1. Co at the Σ13 (510)[001] symmetric tilt grain boundary in fcc Cu, 1.02 solute atoms per nm²: RPBE (remark: the same calculation in r2SCAN missed its lab check; the functionals disagree on the sign) lowest segregation energy E_seg,min with respect to the most stable solute site in bulk Cu (negative if bound) 0.08 eV